First-principles data

We ran DFT (r2SCAN) on O diffusion along the (21-31) twin boundary in hcp Ru (remark: this method missed its lab check) and found that its ΔE_sub of O relative to the most stable O state there is 0.59 eV and its interstitial oxygen energy relative to the most stable oxygen state there is 0.00 eV.
We ran RPBE on O diffusion along the coincidence interface of Ru(0001) with Si-terminated 3C-SiC(111) (matched at 4:3 surface cells, rotated by 30°, SiC strained by 1.4% and 1.4%) (remark: the same calculation in r2SCAN missed its lab check; an idealized interface) and found that its ΔE_sub of O relative to the most stable O state there is 0.41 eV and its interstitial oxygen energy relative to the most stable oxygen state there is 0.00 eV.